Formula & System & Method & Remark & log10 of the rate constant of the forward reaction in s⁻¹ at 200 °C & log10 of the rate constant of the forward reaction in s⁻¹ at 300 °C & log10 of the rate constant of the forward reaction in s⁻¹ at 400 °C & log10 of the reverse rate constant in s⁻¹ at 300 °C, per site at unit coverages & log10 of the unblocked reaction probability per gas-surface encounter at 300 °C (no blocking by the layer) \\
\hline
scission of surface-bound CH$_3$OH into surface-bound CH$_3$ and OH on Mo(110) predosed with O to 10.7 atoms/nm² & 1.12 nm² cell & harmonic transition-state theory on rev-vdW-DF2 & this method missed its lab check on clean surfaces' barriers; the layer has a lower arrangement that the search missed & 0.7 & 3.0 & 4.6 & -9.0 & -5.0 \\